Simulation summary

the gas-phase ion-pair formation e⁻ + BCl2(NHtBu) → BCl2⁻ + NHtBu⁺ (rearranged) + e⁻ was studied in CCSD(T)//ωB97X-D3(BJ) (remark: not checked against measurements), where its thermochemical threshold energy at 0 K equals 9.18 eV.